First-principles data

Formula; Space group; Method; Bulk modulus B [GPa]
Ni4CdGe; No. 187; PET-OMat-S (machine-learned potential); 153
Pb3Si; No. 156; PET-MAD-S 1.6 (machine-learned potential); 38
CdHgZn2Te4; I-4; Stillinger-Weber (force field); 48
ordered Al0.5Ga0.5Sb; No. 123; SevenNet-l3i5 (machine-learned potential); 61